{"formula": "Se2F", "sg": "P1", "case": "Cl substitutional on Se (Cl_Se) (site 4 of 4), 12.5% Cl", "xc": "HSE06+D3(BJ)", "remark": "doubtful: a missing or small moment may come from starting with too little spin, or none", "calculated largest energy gap near the Fermi level [eV]": 0.777, "calculated energy gap between occupied and unoccupied states [eV]": 0.000, "total magnetic moment per cell [μB]": 0.000, "largest atomic spin magnetic moment [μB]": 0.000}
{"formula": "Fe2CoNi", "sg": "R3m", "case": "(11-20) surface, 7.4 Å film", "xc": "r2SCAN meta-GGA", "remark": "doubtful: the cells may differ in a second way, such as a distortion that only some of them made, so their differences needn't come from the stated change", "work function φ [eV]": 4.07}
{"formula": "InAl3PAs3", "sg": "R3m", "case": "(11-20) surface, 6.1 Å film", "xc": "HISS", "electron affinity [eV]": 4.76}
{"formula": "K2Na2HgAs2", "sg": "R-3m", "case": "(11-20) surface, 13.3 Å film", "xc": "HISS", "calculated bandgap [eV]": 1.20}
{"formula": "Au2Al", "sg": "Cmc21", "xc": "DFT (PBEsol)", "mean density of states in a window of roughly ±0.4 eV centred on EF [states/eV per atom]": 0.286}
{"formula": "ordered KAlSe0.5S0.5Te", "sg": "C2", "xc": "PET-OMAD-S (machine-learned potential)", "remark": "doubtful: the cell and its end members may not have kept one structure", "mixing enthalpy with respect to I212121 KAlSTe and I212121 KAlSeTe [meV/atom]": -1.825}
{"formula": "Hf5Ru6Sn", "sg": "Immm", "case": "neutral B interstitial (B_i), 24-atom cell", "xc": "r2SCAN meta-GGA", "maximum host-atom displacement [Å]": 0.275}
{"formula": "B4PAsSb2", "sg": "Pmm2", "case": "Te substitutional on As (Te_As), 1 in 8", "xc": "r2SCAN meta-GGA", "unit cell dimension a [Å]": 3.520, "unit-cell edge length b [Å]": 3.525, "length of lattice vector c [Å]": 9.919, "mean dopant–neighbour distance over the 4 closest atoms [Å]": 2.270, "lattice volume change on a per-atom basis [%]": 0.842}
{"formula": "Mg3S2Se", "sg": "Cc", "case": "neutral S vacancy defect (Vac_S) (site 1 of 2), 72-atom cell", "xc": "r2SCAN+D3(BJ)", "calculated largest energy gap near the Fermi level [eV]": 2.591, "calculated energy gap between occupied and unoccupied states [eV]": 2.591}
{"formula": "(100)-oriented TlAuI6 surface", "sg": "C2/m", "case": "21.6 Å film", "xc": "HSE06 hybrid DFT", "calculated smallest direct gap [eV]": 1.863}
{"formula": "SrZn2Al6", "sg": "P4/mmm", "case": "neutral Zn vacancy defect (Vac_Zn), 36-atom cell, from the pure elements", "xc": "r2SCAN+SOC", "defect formation enthalpy ΔHf [eV]": 0.79}
{"formula": "ordered Ga0.75Al0.25Se", "sg": "P3m1", "case": "As substitutional on Se (As_Se) (site 5 of 8), 1 in 24", "xc": "HSE06+D3(BJ)", "remark": "doubtful", "total magnetic moment per cell [μB]": 1}
{"formula": "full-Heusler FeCo2Ge", "case": "Pt substitutional on Co (Pt_Co), 1 in 16", "xc": "DFT (PBEsol)", "mean density of states in a window of roughly ±0.4 eV centred on EF [states/eV per atom]": 1.129, "total magnetic moment per cell [μB]": 42.39, "largest atomic spin magnetic moment [μB]": 2.793}
{"formula": "La4Au3Li", "sg": "Pmm2", "xc": "r2SCAN meta-GGA", "mean density of states in a window of roughly ±0.4 eV centred on EF [states/eV per atom]": 0.914}
{"formula": "Ga2Se2Te", "sg": "I41md", "case": "Ge substitutional on Se (Ge_Se), 1 in 16", "xc": "PET-MAD-S 1.6 (machine-learned potential)", "substitution energy [eV]": 2.61}
{"formula": "CaPd4In2", "sg": "P42/mnm", "xc": "DFT (PBEsol)", "mean density of states in a window of roughly ±0.4 eV centred on EF [states/eV per atom]": 0.466, "C11 [GPa]": 109.4, "C12 [GPa]": 109.6, "C13 [GPa]": 103.2, "C33 [GPa]": 180.4, "C44 [GPa]": 37.98}
{"formula": "Fe4CoPtNi2", "sg": "Pmm2", "case": "Cr substitutional on Fe (Cr_Fe) (next to 4 Co, 4 Fe, 2 Ni and 2 Pt), 1 in 16", "xc": "DFT (PBEsol)", "remark": "doubtful", "substitution energy [eV]": -0.15}
{"formula": "(101)-oriented TiCuGeSi surface", "sg": "P4/nmm", "case": "10.0 Å film", "xc": "HSE06 hybrid DFT", "remark": "doubtful: it includes the strain energy of another functional's geometry", "surface formation energy [J/m²]": 1.96}
{"formula": "SrPd2Si2", "sg": "I4/mmm", "xc": "r2SCAN meta-GGA", "mean density of states in a window of roughly ±0.2 eV centred on EF [states/eV per atom]": 0.540}
{"formula": "LaBiAl2O6", "sg": "Imm2", "case": "P substitutional on O (P_O) (site 2 of 3), 4.17% P", "xc": "DD-RSH-CAM", "total magnetic moment per cell [μB]": 1, "largest atomic spin magnetic moment [μB]": 0.234}
{"formula": "Hf2ZrC2N", "sg": "P3m1", "case": "(11-20) surface, 9.8 Å film", "xc": "DFT (PBEsol)", "work function φ [eV]": 3.43}
{"formula": "MnRhBi3", "sg": "C2/m", "case": "Re substitutional on Mn (Re_Mn) (10-fold site), 1 in 6", "xc": "r2SCAN meta-GGA", "remark": "doubtful", "unit cell dimension a [Å]": 9.552, "unit-cell edge length b [Å]": 14.03, "length of lattice vector c [Å]": 3.792, "mean dopant–neighbour distance over the 2 closest atoms [Å]": 2.954, "lattice volume change on a per-atom basis [%]": -1.697}
{"formula": "L12 FePd3", "sg": "Pm-3m", "xc": "r2SCAN meta-GGA", "remark": "doubtful: the average over energy may be far from the value at the Fermi level itself, and can even change the other way", "mean density of states in a window of roughly ±0.4 eV centred on EF [states/eV per atom]": 0.737, "spin polarization near EF [%]": -47.98}
{"formula": "ordered Hf0.5Ti0.5O2", "sg": "I41md", "experimental value": "Hf0.5Ti0.5O2 (Pbcn): density = 7.21 g/cm³", "xc": "HSE06 hybrid DFT", "density [g/cm^3]": 7.030, "avg. NN distance rNN [Å]": 1.961, "unit cell dimension a [Å]": 6.667, "length of lattice vector c [Å]": 6.172, "average bond length from Ti to its 6 closest atoms [Å]": 1.973, "average bond length from Hf to its 6 closest atoms [Å]": 2.073}